DD-PBE0 on HSE06 geometries run on w-AlN, B_Al-Ca_Al associate, charge 0, spin 1/2, about Cs symmetry, nucleus: Al with 4 N at 1.82 to 1.91 Å, 1.91 Å from the atom with the most spin, mean of 2 alike finished: aluminum-27 nuclear quadrupole coupling eQV_zz/h = 5.54 MHz, atomic spin population (Voronoi partitioning) = 0.000 electrons